Simulation summary

[optB86b-vdW] gamma-InSe (R3m) (remark: doubtful: it includes the strain energy of another functional's geometry): formation enthalpy = -0.48 eV/atom; vs experiment: formation enthalpy -118 kJ/mol (rhombohedral, 298 K)